## BaPdSi [P213], r2SCAN structure
r²SCAN + Boltzmann transport with a constant relaxation time results
remark: this method missed its lab check on Hall coefficients for a constant mean free path
ordinary R_H (295 K, B → 0): 12.8 ×10⁻¹⁰ m³/C

## OH-terminated AlN(0001) with H2O replacing OH on one in four of the top Al atoms, Cl atom (no bond to the surface; accepting 3 H bonds from O) of reacted HfCl4 (split into Cl3Hf (on O) and Cl (with no bond to the surface)), surface coverage 1.00 nm⁻²
r²SCAN+rVV10 results
remark: the slab has an unscreened polarization field; the surface is metastable, as it has a lower form; other products may be lower
d_min(H···A) for H-bonds accepted from O: 1.85 Å
height above the topmost non-hydrogen atom of the adsorbate-free surface: 2.0 Å